{"compound": "Zr9W4B", "space_group": "P63/mmc", "method": "LDA", "ρ_calc [g/cm³]": 9.87, "formation energy with respect to competing phases [meV atom⁻¹]": 68, "total DOS at the Fermi energy [per eV per atom]": 0.84}
{"compound": "Co3Si2", "space_group": "P-3m1", "method": "r2SCAN", "ρ_calc [g/cm³]": 6.88, "formation energy with respect to competing phases [meV atom⁻¹]": 103, "crystal binding energy relative to isolated atoms [eV per atom]": 4.98, "total DOS at the Fermi energy [per eV per atom]": 0.34}
{"compound": "LiTl3O2", "space_group": "C2/m", "method": "r2SCAN", "ρ_calc [g/cm³]": 8.06, "formation energy with respect to competing phases [meV atom⁻¹]": 117, "crystal binding energy relative to isolated atoms [eV per atom]": 3.12}
{"compound": "La18Ni12O41", "space_group": "Cm", "method": "r2SCAN+U", "ρ_calc [g/cm³]": 6.98, "formation energy with respect to competing phases [meV atom⁻¹]": 17}